DFT results

CuGaAsCl in Cc, +0.75% axial strain in the [010] direction by PBE => E_strain 0.234 meV atom⁻¹, σ_uniaxial (tensile > 0) 0.440 GPa
ZrS2, two-dimensional structure, in-plane εxx = εyy = -0.75% by PBEsol => E_strain 1.378 meV atom⁻¹, average in-plane stress (tensile positive) -0.728 N/m
BiSbTe2 in P3m1, biaxial ε∥ = -1.2%, (0001) plane by PBE+D3(BJ) => E_strain 2.053 meV atom⁻¹, mean in-plane stress (negative in compression) -0.852 GPa
Nb3W2Mo in P3m1, +1.6% axial strain in the [11-20] direction by PET-OMat-S (machine-learned potential) => E_strain 1.984 meV atom⁻¹, σ_uniaxial (tensile > 0) 2.350 GPa
MgZn2S2Se in P3m1, biaxial ε∥ = -1.5%, (0001) plane by revPBE => E_strain 3.895 meV atom⁻¹, mean in-plane stress (negative in compression) -1.813 GPa
wurtzite AlN, +2% axial strain in the [11-20] direction by PET-MAD-S 1.6 (machine-learned potential) => E_strain 4.184 meV atom⁻¹, σ_uniaxial (tensile > 0) 6.315 GPa
KAlF4 in I-4m2, [100], [001] shear strain component = +4.5% by PBEsol => E_strain 1.410 meV atom⁻¹, shearing stress (τ) 0.659 GPa
rhombohedral Al4C3, +1% axial strain in the [0001] direction by MACE-MPA-0 (machine-learned potential) => E_strain 0.977 meV atom⁻¹, σ_uniaxial (tensile > 0) 2.654 GPa
Al7PAs6 in Imm2, biaxial ε∥ = -0.5%, (001) plane by PET-OMat-S (machine-learned potential) => E_strain 0.392 meV atom⁻¹, mean in-plane stress (negative in compression) -0.550 GPa
Ga6PAs5 in Cm, biaxial ε∥ = -0.75%, (001) plane by MACE-MPA-0+D3(BJ) (machine-learned potential) => E_strain 1.299 meV atom⁻¹, mean in-plane stress (negative in compression) -1.253 GPa
SnSi2Ge3 in Imm2, uniaxial ε_[010] = -3%, ε⊥ = 0 by MACE-MPA-0 (machine-learned potential) => E_strain 8.219 meV atom⁻¹, σ_uniaxial (tensile > 0) -3.808 GPa
Mg3P2 in P-3m1, +1% biaxial strain in (0001), no Poisson relaxation by PET-OMat-S (machine-learned potential) => E_strain 2.021 meV atom⁻¹, mean in-plane stress (negative in compression) 1.609 GPa